First-principles data

Crystal & Symmetry & System & Theory & Remark & γ$_{surf}$ [J/m²] \\
\hline
(110) tetragonal Ti$_5$Ru$_3$ surface & P4/mmm & 10.8 Å thick film & LDA & doubtful: it includes the strain energy of another functional's geometry & 2.7 \\